DFT results

Formula & Symmetry & Case & Method & Remark & ρ(300 K) [uOhm cm] & observed \\
\hline
hexagonal TiHfBS & P6$_{3}$mc & - & r2SCAN & - & 26.2 & - \\
orthorhombic ZrTaCN & Pmm2 & keeping the HfZrCN lattice & PBEsol & - & 27.0 & - \\
tetragonal AlInZr$_{2}$ & P4/mmm & - & r2SCAN & - & 20.7 & - \\
tetragonal AuMgBa & P4/nmm & - & PBEsol & - & 33.1 & - \\
tetragonal Ga$_{2}$Ni$_{3}$W & P4/mmm & - & PBEsol & - & 14.5 & - \\
orthorhombic Ag$_{2}$PdTi & Pmmn & - & r2SCAN & - & 31.8 & - \\
trigonal Ir$_{3}$Mg$_{2}$Sb & P$\bar{3}$m1 & - & PBEsol & - & 23.0 & - \\
hexagonal Ni$_{6}$ZrSi$_{4}$ & P$\bar{6}$m2 & - & r2SCAN & - & 44.7 & - \\
SrY2P & R-3m & - & r2SCAN & - & 75.7 & - \\
alpha-zirconium & - & [11$\bar{2}$0]–[0001] shear strain: +4.5% & PBEsol & - & 50.4 & unstrained Zr (α hcp, P63/mmc): resistivity 40 μΩ cm \\
hexagonal titanium arsenide & P6$_{3}$/mmc & - & PBEsol & - & 32.1 & - \\
MoAs & P-6m2 & -3% uniaxial strain along [0001] & PBEsol & - & 12.9 & - \\
tetragonal Al$_{2}$Mg$_{6}$Sr & P4/mmm & - & r2SCAN & - & 10.7 & - \\
hexagonal strontium disilicide & P6$_{3}$mc & - & r2SCAN & doubtful & 31.1 & - \\
orthorhombic CuRhMoW & Pmmm & - & r2SCAN & - & 34.7 & - \\
HfZr2VN4 & P-6m2 & - & PBEsol & - & 62.8 & - \\